reaction Ir(EtCp)(CO)2* → Ir(cyclo[C(CHCH3)CHCHCHCH])(CO)2* + H* on Ir(111)
functional: rev-vdW-DF2
remark: this method puts whole depositions too far uphill
reaction energy for separately adsorbed reactants and products: -0.65 eV

cyclo[CH(O)CHCHCHCH]* + O* → cyclo[CCH(O)CHCHCH]* + OH* on Ru(10-15)
functional: r2SCAN+rVV10//rev-vdW-DF2
remark: not checked against measurements
reaction energy for separately adsorbed reactants and products: 0.16 eV

bare Al(111) surface, etch step CCl4(g) → CCl3 (near the surface, with no covalent bond to it) + Cl (on 1 Al) (CCl4 breaking its C-Cl bond), 1.10 nm² cell
functional: r2SCAN+rVV10
remark: not checked against measurements; the path was followed in a higher electronic state
reaction energy from the separated reactants to the product: -1.12 eV

decomposition of adsorbed CCCC to adsorbed CCC and adsorbed atomic carbon on Al/Ni-terminated NiAl(110)
functional: optB88-vdW//rev-vdW-DF2
remark: not checked against measurements
reaction energy for separately adsorbed reactants and products: 0.03 eV

the reaction Si(CH3)(OC(CH3)(CHC(CH3)(O)))* → acac* + SiCH3* on Mo(110), acac: acetylacetonate
functional: rev-vdW-DF2
remark: not checked against measurements
reaction energy for separately adsorbed reactants and products: -0.76 eV

CH$_{3}$CH* → CH$_{3}$* + CH* on hex. MoSi$_{2}$(10-11) (Si-term.)
functional: r2SCAN+rVV10//rev-vdW-DF2
remark: not checked against measurements
reaction energy for separately adsorbed reactants and products: -0.15 eV

aminated monoclinic HfO$_{2}$(001) surface carrying 3.8 μ-NH$_{2}$ and 3.8 μ-OH groups per nm², etch step *Hf + *OH + HF(g) → *Hf-F + H2O(g) (HF turning OH into H2O), 1.06 nm² cell
functional: r2SCAN+rVV10
remark: not checked against measurements; other bonds change too; the surface is metastable, as it has a lower form
energy of the separated products relative to the separated reactants: -0.32 eV
energy of the adsorbed product state with respect to the separated reactants: -0.75 eV
product desorption energy: 0.44 eV

the reaction Rh(cyclo[CCHCHCHCH])(CO)2* → Rh(CO)2* + cyclo[CCHCHCHCH]* on Rh(211)
functional: RPBE//rev-vdW-DF2
remark: this method puts whole depositions too far uphill
reaction energy for separately adsorbed reactants and products: -0.02 eV

native oxide of tungsten, modeled as amorphous WO$_{3}$ with 4.1 OH per nm², reaction RuCp2 → C10H9Ru* + H* (by C-H scission; RuCp2 = bis(cyclopentadienyl)ruthenium), 1.46 nm² cell
functional: HSE06-D3(BJ)//r2SCAN+rVV10
remark: not checked against measurements; one patch of a glass that a learned potential made
reaction energy from the separated reactants to the adsorbed products: 0.17 eV

α-cristobalite SiO$_{2}$(101) terminated by 4.9 non-geminal single silanol groups per nm², reaction Hf-O-H* + TiCl4 → Hf-O-TiCl3* + HCl (next cycle's ligand exchange; following O-H* + HfCl4 → O-HfCl3* + HCl and then O-HfCl3* + H2O → O-HfCl2(OH)* + HCl and then O-HfCl2(OH)* + H2O → O-HfCl(OH)2* + HCl and then O-HfCl(OH)2* + H2O → O-Hf(OH)3* + HCl; the grafted Hf is bonded to one O and one OH of the surface), 1.63 nm² cell
functional: rev-vdW-DF2//r2SCAN+rVV10
remark: not checked against measurements; other bonds change too
reaction energy with both reactants and products at infinite separation: -0.11 eV
pre-desorption reaction energy, from separated reactants to adsorbed products: -0.34 eV
desorption energy of the gaseous product: 0.24 eV

reaction Ir(acac)(CO)2* → Ir(CO)2* + acac* on Si-terminated IrSi(011) (axes b < a < c), acac: acetylacetonate
functional: rev-vdW-DF2
remark: this method puts whole depositions too far uphill
reaction energy for separately adsorbed reactants and products: -1.32 eV

surface-mediated loss of the CH$_{3}$C(CH$_{2}$)CH$_{3}$ ligand, Cu(CH$_{3}$C(CH$_{2}$)CH$_{3}$)* → Cu* + CH$_{3}$C(CH$_{2}$)CH$_{3}$*, on Al-terminated θ-CuAl$_{2}$(001)
functional: rev-vdW-DF2
remark: this method puts whole depositions too far uphill; the surface itself rearranges
reaction energy for separately adsorbed reactants and products: 0.04 eV

Si(100)-(2×1) slab fully Br-capped at the dimers, one Br per dimer atom, etch step (*Si)2SiBr2 → the surface without it + SiBr2(g) (SiBr2 leaving; once the site has reacted with 1 Br2), 1.18 nm² cell
functional: r2SCAN+rVV10
remark: this method missed its lab check on desorption; includes the strain of a crowded layer; one ligand starts as a bridge to another atom
ΔE$_{rxn}$ (to separated products): 0.78 eV

*Ti(CH$_{3}$)Cl → *Ti(CH$_{3}$) + *Cl on C54-TiSi$_{2}$(111) (Si-terminated)
functional: RPBE//rev-vdW-DF2
remark: this method puts whole depositions too far uphill
reaction energy for separately adsorbed reactants and products: 0.53 eV

SiI$_{2}$N(C(CH$_{3}$)(NCH(CH$_{3}$)$_{2}$))(CH(CH$_{3}$)$_{2}$)* decomposition to SiI$_{2}$* and iPr-amd* on CoSi(100) with Co/Si termination, iPr-amd: N,N'-diisopropylacetamidinate
functional: optB88-vdW//rev-vdW-DF2
remark: not checked against measurements
reaction energy for separately adsorbed reactants and products: -0.99 eV

a-Al$_{2}$O$_{3}$ slab with 7.2 surface OH per nm², reaction [C6H6N]* + AlMe2(OiPr) → Me* + [C6H6N]AlMe(OiPr) (AlMe2(OiPr) = isopropoxodimethylaluminium) at a full inhibitor layer of aniline (bound by aniline + OH* → C6H6N* + H2O; 4.5 per nm²), 1.11 nm² cell
functional: ωB97M-V//r2SCAN+rVV10
remark: not checked against measurements; one patch of a glass that a learned potential made; the slab has a lower form
reaction energy from the separated reactants to the adsorbed products: -0.21 eV
reaction energy to the fully separated products, referenced to the separated reactants: 0.69 eV